Relaxed structures from a DFT study of Zr substituting for Hf at the (011) twin boundary in monoclinic HfO2

They can include metastable forms and reference structures, such as a clean host or a free molecule. Learned potentials proposed many of the starting structures, and made any amorphous part.

A periodic cell (Hf107O216Zr), relaxed in r2SCAN:
324
Lattice="9.3556 -7.3571 0 5.9847 7.3571 0 -0.0218 0.1695 32.8333" pbc="T T T"
O 9.637 -6.738 0.234
O 5.395 0.619 0.234
O 10.508 0.619 0.234
O 5.941 -1.962 1.12
O 11.054 -1.962 1.12
O 6.812 5.395 1.12
O 3.023 0.942 1.438
O 8.136 0.942 1.438
O 13.249 0.942 1.438
Hf 9.008 -5.008 1.482
O 8.319 -2.9 1.461
Hf 4.766 2.349 1.482
Hf 9.88 2.349 1.482
O 4.076 4.457 1.461
O 9.19 4.457 1.461
Hf 4.318 -0.873 1.665
Hf 9.431 -0.873 1.665
Hf 14.545 -0.873 1.665
O 10.741 -4.429 2.323
O 6.499 2.928 2.323
O 11.612 2.928 2.323
O 9.545 -6.736 2.7
O 5.303 0.621 2.7
O 10.416 0.621 2.7
Hf 6.773 -2.791 2.974
Hf 11.887 -2.791 2.974
Hf 7.644 4.566 2.974
O 2.699 -0.866 3.21
O 7.812 -0.866 3.21
O 12.926 -0.866 3.21
O 7.91 -4.649 3.375
Hf 2.056 1.167 3.362
Hf 7.169 1.167 3.362
Hf 12.283 1.167 3.362
O 3.667 2.708 3.375
O 8.781 2.708 3.375
O 4.997 -1.906 3.48
O 10.111 -1.906 3.48
O 5.868 5.451 3.48
O 10.338 -5.427 4.924
O 6.095 1.93 4.925
O 11.209 1.931 4.924
O 7.407 -2.732 5.004
O 12.52 -2.732 5.004
O 8.278 4.625 5.004
Hf 3.895 -1.239 5.07
Hf 9.009 -1.239 5.07
Hf 14.122 -1.239 5.07
O 3.229 0.798 5.161
O 8.342 0.798 5.161
O 13.456 0.798 5.161
Hf 8.549 -4.6 5.431
Hf 4.306 2.757 5.431
Hf 9.42 2.757 5.431
O 4.579 -3.005 6.044
O 9.693 -3.005 6.044
O 5.636 -0.649 5.979
O 10.75 -0.649 5.978
O 5.451 4.352 6.043
O 6.508 6.708 5.978
Hf 1.66 0.923 6.673
Hf 6.773 0.923 6.674
Hf 11.886 0.923 6.674
O 6.983 -4.494 6.924
Hf 6.346 -2.449 6.938
Hf 11.459 -2.449 6.938
O 2.741 2.864 6.923
O 7.854 2.863 6.924
Hf 7.217 4.908 6.938
O 2.799 -0.964 7.048
O 7.912 -0.964 7.048
O 13.026 -0.964 7.047
O 9.254 -5.548 7.232
O 5.012 1.81 7.233
O 10.125 1.81 7.233
O 5.207 -1.809 8.513
O 10.32 -1.807 8.513
O 6.077 5.548 8.513
O 2.306 0.965 8.699
O 7.419 0.965 8.699
O 12.533 0.965 8.699
Hf 8.115 -4.907 8.808
O 7.478 -2.862 8.822
O 12.592 -2.862 8.822
Hf 8.986 2.45 8.809
Hf 3.873 2.451 8.809
O 8.349 4.494 8.823
Hf 3.445 -0.922 9.072
Hf 8.559 -0.922 9.073
Hf 13.672 -0.922 9.072
O 9.883 -4.351 9.698
O 5.639 3.006 9.703
O 10.751 3.006 9.703
O 8.826 -6.707 9.765
O 4.582 0.65 9.768
O 9.696 0.65 9.768
Hf 5.912 -2.756 10.315
Hf 11.025 -2.756 10.314
Hf 6.783 4.601 10.315
O 1.875 -0.798 10.584
O 6.989 -0.797 10.585
O 12.103 -0.796 10.585
O 7.053 -4.624 10.742
Hf 1.212 1.24 10.674
Hf 6.323 1.239 10.677
Hf 11.436 1.24 10.676
O 2.812 2.736 10.742
O 7.925 2.733 10.743
O 4.124 -1.929 10.821
O 9.236 -1.93 10.822
O 4.994 5.428 10.822
O 9.46 -5.444 12.256
O 5.223 1.907 12.268
O 10.334 1.905 12.267
O 6.551 -2.708 12.372
O 11.665 -2.705 12.37
Hf 3.05 -1.167 12.384
Hf 8.162 -1.167 12.386
Hf 13.273 -1.168 12.384
O 7.423 4.649 12.371
O 2.414 0.867 12.527
O 7.52 0.865 12.537
O 12.633 0.866 12.537
Hf 7.685 -4.563 12.772
Hf 3.447 2.793 12.773
Hf 8.559 2.791 12.773
O 4.916 -0.621 13.048
O 10.029 -0.62 13.047
O 5.787 6.731 13.045
O 8.834 -2.927 13.425
O 4.591 4.43 13.426
O 9.707 4.427 13.419
Zr 0.787 0.875 14.086
Hf 5.901 0.873 14.083
Hf 11.013 0.874 14.083
O 6.138 -4.457 14.288
O 11.266 -4.446 14.289
Hf 5.45 -2.349 14.266
Hf 10.566 -2.347 14.265
O 2.09 -0.952 14.31
O 7.195 -0.943 14.311
O 12.308 -0.941 14.31
O 7.014 2.9 14.287
Hf 6.326 5.005 14.264
O 8.512 -5.389 14.625
O 4.278 1.962 14.628
O 9.39 1.963 14.628
O 4.823 -0.62 15.515
O 9.935 -0.618 15.514
O 5.691 6.723 15.518
Hf 7.387 -4.612 16.069
O 6.583 -2.694 16.072
O 11.695 -2.69 16.073
Hf 2.949 -1.053 16.138
Hf 8.061 -1.054 16.135
Hf 13.17 -1.057 16.136
Hf 8.264 2.744 16.066
Hf 3.159 2.751 16.068
O 7.453 4.661 16.073
O 1.951 0.944 16.174
O 7.052 0.947 16.163
O 12.166 0.945 16.163
O 3.965 -2.921 16.298
O 9.077 -2.919 16.3
O 4.828 4.429 16.306
O 8.533 -5.426 17.54
O 4.292 1.932 17.545
O 9.402 1.931 17.542
Hf 10.472 -2.55 17.82
Hf 5.358 -2.549 17.819
Hf 6.229 4.807 17.82
O 1.783 -1.042 17.902
O 6.898 -1.04 17.9
O 12.011 -1.04 17.902
O 6.137 -4.515 17.954
O 11.253 -4.513 17.955
O 7.009 2.841 17.956
Hf 0.808 0.863 18.059
Hf 5.921 0.863 18.058
Hf 11.032 0.862 18.059
O 4.405 -0.721 18.272
O 9.52 -0.72 18.274
O 14.633 -0.72 18.275
O 8.902 -3.103 19.054
O 4.661 4.254 19.058
O 9.774 4.254 19.053
Hf 7.685 -4.671 19.409
Hf 3.443 2.687 19.41
Hf 8.556 2.687 19.409
O 2.331 0.793 19.617
O 7.445 0.793 19.617
O 12.558 0.794 19.616
Hf 2.958 -1.259 19.721
Hf 8.071 -1.259 19.722
Hf 13.185 -1.259 19.723
O 6.515 -2.703 19.826
O 11.629 -2.702 19.827
O 7.387 4.653 19.827
O 9.315 -5.837 19.921
O 5.072 1.517 19.922
O 10.186 1.52 19.921
O 4.258 -1.6 21.247
O 9.371 -1.6 21.247
O 5.13 5.758 21.248
O 7.012 -4.669 21.422
O 2.77 2.687 21.423
O 7.883 2.687 21.423
Hf 1.197 1.233 21.509
Hf 6.311 1.232 21.509
Hf 11.424 1.233 21.509
O 1.873 -0.783 21.614
O 6.987 -0.783 21.614
O 12.1 -0.782 21.615
Hf 5.872 -2.741 21.831
Hf 10.985 -2.741 21.832
Hf 6.743 4.616 21.832
O 9.744 -4.29 22.232
O 5.502 3.067 22.231
O 10.615 3.067 22.231
O 8.914 -6.663 22.634
O 4.672 0.694 22.635
O 9.785 0.694 22.634
Hf 3.441 -0.853 23.072
Hf 8.554 -0.853 23.072
Hf 13.668 -0.852 23.072
O 7.445 -2.812 23.291
O 12.559 -2.812 23.291
O 8.317 4.545 23.291
Hf 8.112 -4.838 23.377
Hf 3.87 2.518 23.377
Hf 8.983 2.518 23.377
O 2.308 1.061 23.485
O 7.422 1.06 23.486
O 12.536 1.061 23.485
O 5.078 -1.957 23.654
O 10.192 -1.957 23.655
O 5.95 5.4 23.655
O 9.359 -5.231 24.929
O 5.117 2.126 24.929
O 10.231 2.126 24.929
O 2.774 -0.892 25.098
O 7.887 -0.892 25.098
O 13.001 -0.891 25.099
Hf 6.326 -2.349 25.207
Hf 11.439 -2.349 25.207
Hf 7.197 5.008 25.207
O 6.992 -4.376 25.293
O 2.75 2.981 25.293
O 7.864 2.981 25.293
Hf 1.642 1.022 25.512
Hf 6.755 1.022 25.512
Hf 11.868 1.022 25.512
O 5.524 -0.525 25.949
O 10.638 -0.525 25.949
O 6.396 6.832 25.95
O 4.694 -2.898 26.352
O 9.807 -2.898 26.352
O 5.565 4.459 26.352
Hf 8.566 -4.447 26.752
Hf 4.324 2.91 26.752
Hf 9.437 2.91 26.752
O 3.209 0.952 26.969
O 8.322 0.952 26.969
O 13.436 0.952 26.969
Hf 3.885 -1.064 27.075
Hf 8.999 -1.064 27.075
Hf 14.112 -1.064 27.075
O 7.426 -2.519 27.162
O 12.54 -2.519 27.162
O 8.297 4.839 27.162
O 10.18 -5.587 27.336
O 5.938 1.77 27.337
O 11.051 1.77 27.336
O 5.123 -1.351 28.662
O 10.237 -1.351 28.662
O 5.995 6.006 28.662
O 7.923 -4.485 28.757
O 3.681 2.872 28.757
O 8.794 2.872 28.757
Hf 2.124 1.428 28.862
Hf 7.237 1.428 28.862
Hf 12.351 1.428 28.862
O 2.751 -0.624 28.967
O 7.865 -0.624 28.967
O 12.978 -0.624 28.967
Hf 6.753 -2.518 29.175
Hf 11.867 -2.518 29.175
Hf 7.625 4.84 29.175
O 5.536 -4.085 29.53
O 10.649 -4.085 29.53
O 6.407 3.272 29.53
O 0.675 0.889 30.309
O 5.789 0.889 30.309
O 10.902 0.889 30.309
Hf 4.277 -0.693 30.525
Hf 9.39 -0.693 30.525
Hf 14.504 -0.693 30.525
O 8.301 -2.673 30.628
O 4.059 4.684 30.628
O 9.172 4.684 30.628
O 3.298 1.209 30.683
O 8.411 1.209 30.683
O 13.525 1.209 30.683
Hf 9.079 -4.638 30.764
Hf 4.837 2.719 30.764
Hf 9.95 2.719 30.764
O 5.907 -1.761 31.041
O 11.02 -1.761 31.041
O 6.778 5.596 31.041
O 10.472 -4.268 32.284
O 6.23 3.089 32.284
O 11.344 3.089 32.284
O 3.144 -0.777 32.42
O 8.257 -0.777 32.42
O 13.371 -0.777 32.42
Hf 2.135 1.223 32.447
Hf 7.248 1.223 32.447
Hf 12.361 1.223 32.447
O 7.853 -4.494 32.511
Hf 7.046 -2.574 32.517
Hf 12.16 -2.574 32.517
O 3.61 2.863 32.511
O 8.724 2.863 32.511
Hf 7.918 4.783 32.517

A slab (Hf107O216Zr), relaxed in r2SCAN:
324
Lattice="9.3556 -7.3571 0 5.9847 7.3571 0 0 0 45.45" pbc="T T F"
O 8.642 -2.865 6.492
O 4.417 4.508 6.491
O 9.513 4.477 6.508
O 13.038 0.829 7.224
O 2.74 0.805 7.312
O 7.896 0.827 7.253
Zr 3.602 2.832 7.345
Hf 7.837 -4.553 7.364
Hf 8.711 2.794 7.374
Hf 2.935 -1.296 7.568
Hf 8.061 -1.285 7.551
Hf 13.182 -1.258 7.555
O 9.572 -5.281 7.778
O 6.586 -2.648 7.787
O 11.706 -2.622 7.781
O 5.32 2.05 7.768
O 10.444 2.044 7.785
O 7.446 4.696 7.789
O 4.217 -1.632 9.044
O 9.333 -1.623 9.034
O 5.093 5.734 9.036
O 7.113 -4.605 9.281
Hf 1.272 1.344 9.28
Hf 6.361 1.346 9.305
Hf 11.47 1.354 9.322
O 7.988 2.749 9.289
O 2.87 2.77 9.285
O 1.875 -0.673 9.421
O 6.993 -0.654 9.403
O 12.117 -0.64 9.4
Hf 5.914 -2.653 9.689
Hf 11.029 -2.651 9.684
Hf 6.784 4.704 9.694
O 9.895 -4.216 10.243
O 5.643 3.139 10.244
O 8.933 -6.568 10.331
O 4.679 0.789 10.338
O 10.758 3.145 10.26
O 9.795 0.789 10.356
Hf 3.462 -0.751 10.89
Hf 8.572 -0.752 10.886
Hf 13.696 -0.742 10.885
O 7.507 -2.721 11.126
O 12.619 -2.713 11.127
O 8.375 4.633 11.136
Hf 8.177 -4.766 11.22
Hf 3.918 2.595 11.225
Hf 9.031 2.592 11.236
O 2.364 1.12 11.322
O 7.47 1.12 11.326
O 12.596 1.124 11.329
O 10.27 -1.752 11.473
O 5.16 -1.749 11.479
O 6.024 5.602 11.482
O 9.366 -5.257 12.783
O 5.12 2.102 12.782
O 10.236 2.103 12.788
O 2.831 -0.813 12.929
O 7.945 -0.814 12.927
O 13.06 -0.81 12.928
Hf 6.374 -2.271 13.037
Hf 11.487 -2.265 13.032
Hf 7.243 5.088 13.039
O 7.034 -4.304 13.118
O 7.901 3.049 13.121
O 2.788 3.054 13.114
Hf 1.698 1.084 13.349
Hf 6.807 1.083 13.352
Hf 11.928 1.086 13.352
O 10.721 -0.468 13.848
O 5.607 -0.471 13.853
O 6.479 6.888 13.852
O 4.713 -2.839 14.125
O 9.826 -2.837 14.121
O 5.584 4.518 14.127
Hf 8.608 -4.392 14.587
Hf 4.364 2.964 14.587
Hf 9.479 2.963 14.591
O 3.264 1.011 14.816
O 8.376 1.01 14.817
O 13.492 1.012 14.818
Hf 3.929 -1.008 14.91
Hf 9.044 -1.007 14.908
Hf 14.156 -1.007 14.909
O 7.467 -2.465 14.994
O 12.579 -2.465 14.993
O 8.338 4.891 14.995
O 10.251 -5.486 15.17
O 6.005 1.87 15.171
O 11.121 1.869 15.173
O 5.151 -1.334 16.503
O 10.265 -1.334 16.501
O 6.023 6.024 16.502
O 7.976 -4.424 16.596
O 3.733 2.932 16.595
O 8.847 2.931 16.598
Hf 2.172 1.486 16.702
Hf 7.285 1.485 16.702
Hf 12.4 1.486 16.703
O 2.793 -0.57 16.803
O 7.907 -0.571 16.804
O 13.02 -0.571 16.803
Hf 6.806 -2.465 17.014
Hf 11.918 -2.466 17.013
Hf 7.675 4.892 17.015
O 5.597 -4.034 17.396
O 10.71 -4.034 17.395
O 6.468 3.323 17.395
O 10.059 -6.418 18.119
O 5.817 0.939 18.12
O 10.931 0.939 18.121
Hf 4.323 -0.644 18.363
Hf 9.436 -0.644 18.363
Hf 14.549 -0.644 18.363
O 8.351 -2.62 18.473
O 3.337 1.261 18.525
O 8.45 1.261 18.525
O 13.564 1.261 18.526
O 4.108 4.736 18.472
O 9.222 4.737 18.473
Hf 9.126 -4.588 18.607
Hf 4.884 2.769 18.607
Hf 9.997 2.769 18.608
O 5.959 -1.701 18.883
O 11.072 -1.701 18.882
O 6.83 5.656 18.883
O 5.398 -4.217 20.141
O 10.512 -4.217 20.14
O 6.269 3.14 20.14
O 3.194 -0.722 20.261
O 8.308 -0.723 20.262
O 13.421 -0.723 20.261
Hf 2.19 1.275 20.294
Hf 7.303 1.275 20.294
Hf 12.417 1.275 20.294
O 7.896 -4.438 20.351
Hf 7.097 -2.517 20.358
Hf 12.21 -2.517 20.357
O 3.654 2.919 20.351
O 8.767 2.919 20.351
Hf 7.968 4.84 20.358
O 9.664 -6.517 20.894
O 5.422 0.84 20.895
O 10.536 0.84 20.895
O 5.974 -1.735 21.797
O 11.088 -1.735 21.797
O 6.846 5.622 21.797
Hf 9.047 -4.78 22.148
O 8.352 -2.673 22.134
O 3.058 1.168 22.111
O 8.171 1.168 22.111
O 13.285 1.168 22.111
Hf 4.805 2.577 22.148
Hf 9.919 2.577 22.148
O 4.11 4.684 22.134
O 9.223 4.684 22.134
Hf 4.352 -0.647 22.339
Hf 9.465 -0.647 22.339
Hf 14.578 -0.647 22.339
O 5.661 -4.199 23
O 10.775 -4.199 22.999
O 6.533 3.158 22.999
O 9.585 -6.506 23.361
O 5.343 0.851 23.362
O 10.456 0.851 23.362
Hf 6.808 -2.564 23.649
Hf 11.921 -2.564 23.649
Hf 7.679 4.793 23.649
O 2.734 -0.638 23.886
O 7.847 -0.638 23.886
O 12.961 -0.638 23.886
O 7.944 -4.423 24.049
Hf 2.093 1.396 24.035
Hf 7.207 1.396 24.035
Hf 12.32 1.396 24.035
O 3.702 2.934 24.048
O 8.816 2.934 24.049
O 5.034 -1.671 24.157
O 10.148 -1.671 24.157
O 5.905 5.686 24.157
O 10.369 -5.21 25.594
O 6.127 2.147 25.594
O 11.241 2.148 25.595
O 7.44 -2.505 25.68
O 12.553 -2.505 25.68
Hf 3.927 -1.016 25.748
Hf 9.04 -1.016 25.748
Hf 14.153 -1.016 25.748
O 8.311 4.853 25.68
O 3.263 1.022 25.84
O 8.377 1.022 25.84
O 13.49 1.022 25.84
Hf 8.584 -4.37 26.105
Hf 4.342 2.987 26.105
Hf 9.456 2.987 26.105
O 4.621 -2.78 26.706
O 9.734 -2.78 26.705
O 0.549 -0.424 26.672
O 5.662 -0.424 26.672
O 10.776 -0.424 26.672
O 5.492 4.577 26.706
Hf 1.693 1.145 27.343
Hf 6.807 1.145 27.343
Hf 11.92 1.145 27.343
O 7.018 -4.267 27.601
Hf 6.378 -2.224 27.624
Hf 11.491 -2.224 27.624
O 2.776 3.09 27.601
O 7.889 3.09 27.601
Hf 7.249 5.133 27.624
O 2.829 -0.745 27.734
O 7.943 -0.745 27.734
O 13.056 -0.745 27.734
O 9.301 -5.298 27.901
O 5.059 2.059 27.901
O 10.172 2.059 27.901
O 5.216 -1.627 29.197
O 10.33 -1.627 29.197
O 6.088 5.73 29.197
O 2.335 1.182 29.372
O 7.449 1.182 29.372
O 12.562 1.182 29.372
Hf 8.152 -4.686 29.479
O 7.513 -2.644 29.519
O 12.627 -2.644 29.519
Hf 3.91 2.672 29.479
Hf 9.023 2.672 29.479
O 8.385 4.713 29.519
Hf 3.477 -0.707 29.775
Hf 8.59 -0.707 29.775
Hf 13.704 -0.707 29.775
O 8.882 -6.488 30.371
O 9.892 -4.119 30.402
O 4.64 0.869 30.371
O 9.753 0.869 30.371
O 5.65 3.238 30.402
O 10.763 3.238 30.402
Hf 5.939 -2.544 30.997
Hf 11.052 -2.544 30.997
Hf 6.81 4.814 30.997
O 1.899 -0.608 31.263
O 7.013 -0.608 31.263
O 12.126 -0.608 31.263
Hf 1.266 1.434 31.298
Hf 6.38 1.434 31.298
Hf 11.493 1.434 31.298
O 7.077 -4.434 31.418
O 2.835 2.923 31.418
O 7.949 2.923 31.418
O 4.205 -1.611 31.57
O 9.319 -1.611 31.57
O 5.077 5.746 31.57
O 9.442 -5.352 32.875
O 5.2 2.006 32.875
O 10.313 2.006 32.875
O 6.582 -2.516 33.04
O 11.695 -2.516 33.04
O 7.453 4.841 33.04
Hf 3.033 -1.033 33.158
Hf 8.147 -1.033 33.158
Hf 13.26 -1.033 33.158
O 2.399 1.014 33.18
O 7.512 1.014 33.18
O 12.626 1.014 33.18
Hf 7.723 -4.402 33.467
Hf 3.481 2.955 33.467
Hf 8.594 2.955 33.467
O 3.782 -2.835 34.033
O 8.895 -2.835 34.033
O 4.653 4.523 34.033
O 4.771 -0.469 34.077
O 9.885 -0.469 34.077
O 5.643 6.888 34.077
Hf 10.176 -6.264 34.632
Hf 5.934 1.093 34.632
Hf 11.047 1.093 34.632
O 6.137 -4.303 34.937
O 11.251 -4.303 34.937
O 7.009 3.054 34.937
Hf 5.537 -2.251 34.965
Hf 10.651 -2.251 34.965
Hf 6.409 5.106 34.965
O 1.964 -0.763 35.101
O 7.077 -0.763 35.101
O 12.191 -0.763 35.101
O 8.438 -5.325 35.27
O 4.196 2.032 35.27
O 9.309 2.032 35.27
O 4.339 -1.735 36.546
O 9.453 -1.735 36.546
O 5.211 5.622 36.546
O 1.426 1.15 36.681
O 6.539 1.15 36.681
O 11.653 1.15 36.681
Hf 7.243 -4.692 36.842
O 6.668 -2.677 36.849
O 11.782 -2.677 36.849
Hf 3.001 2.665 36.842
Hf 8.115 2.665 36.842
O 7.54 4.68 36.849
Hf 2.643 -0.841 37.335
Hf 7.756 -0.841 37.335
Hf 12.87 -0.841 37.335
O 8.931 -4.163 37.765
O 3.681 0.88 37.835
O 8.795 0.879 37.835
O 13.908 0.879 37.835
O 4.689 3.195 37.765
O 9.803 3.195 37.765
Hf 5.059 -2.558 38.299
Hf 10.172 -2.558 38.299
Hf 5.93 4.799 38.299
Hf 9.813 -5.978 38.364
Hf 5.571 1.379 38.364
Hf 10.684 1.379 38.364
O 0.953 -0.614 38.611
O 6.066 -0.614 38.611
O 11.18 -0.614 38.612
O 6.032 -4.468 38.766
O 11.145 -4.468 38.766
O 6.903 2.889 38.766
O 3.437 -1.714 38.945
O 8.55 -1.714 38.945
O 13.664 -1.714 38.945
